First-principles data

KHgBi (F-43m) | r2SCAN | net magnetization 0.0 Bohr magnetons per atom
MgZrAu2 (Fm-3m) | PBEsol | net magnetization 0.0 Bohr magnetons per atom
Ra2CuScO4 (P4/mmm) | HSE06 | net magnetization 0.0 Bohr magnetons per atom
RbPH2S4 (Fdd2) | r2SCAN+rVV10 | net magnetization 0.0 Bohr magnetons per atom
LuTaO4 (I4_1/a) | r2SCAN | net magnetization 0.0 Bohr magnetons per atom
Cs2RhTlH6 (Fm-3m) | r2SCAN+rVV10 | net magnetization 0.0 Bohr magnetons per atom
Na2Tl2P2S6 (C2/m) | r2SCAN+rVV10 | net magnetization 0.0 Bohr magnetons per atom
Ca2YN2 (P-3m1) | optB86b-vdW | net magnetization 0.0 Bohr magnetons per atom
ThHf2B6 (P6/mmm) | r2SCAN | net magnetization 0.0 Bohr magnetons per atom
Sr4Nb3O9 (Immm) | r2SCAN+rVV10 (remark: the magnetic order is undecided) | net magnetization 0.0 Bohr magnetons per atom
BaCl3 (P6_3/mmc) | r2SCAN+rVV10 (remark: the magnetic order is undecided) | net magnetization 0.2 Bohr magnetons per atom
PtSiS (R3) | r2SCAN | net magnetization 0.0 Bohr magnetons per atom
CaEr4Sn4Te11 (P-1) | r2SCAN (remark: 4f moments left out) | net magnetization 0.0 Bohr magnetons per atom
Ni4H5 (R-3m) | r2SCAN | net magnetization 0.0 Bohr magnetons per atom
Na2AuIn (F-43m) | r2SCAN | net magnetization 0.0 Bohr magnetons per atom
VO2F·H2O (Cm) | r2SCAN+rVV10 | net magnetization 0.0 Bohr magnetons per atom
Nb2BAs (R3m) | r2SCAN | net magnetization 0.0 Bohr magnetons per atom
Zr5Co3Cu (I4mm) | r2SCAN (remark: the magnetic order is undecided) | net magnetization 0.0 Bohr magnetons per atom
BaAgTeCl (P4/nmm) | r2SCAN+rVV10 | net magnetization 0.0 Bohr magnetons per atom
SrTe3 (Im-3m) | r2SCAN | net magnetization 0.0 Bohr magnetons per atom
AlVO2F4 (Pc) | r2SCAN+rVV10 | net magnetization 0.0 Bohr magnetons per atom
Heusler Rh2MnGe (Fm-3m) | r2SCAN | net magnetization 1.3 Bohr magnetons per atom [measured: saturation moment per atom 1.16 μB (L2_1 Heusler)]
K3Na2LiSb2 (P6_3/mmc) | r2SCAN+rVV10 | net magnetization 0.0 Bohr magnetons per atom
CaGeTe2 (R-3m) | r2SCAN | net magnetization 0.0 Bohr magnetons per atom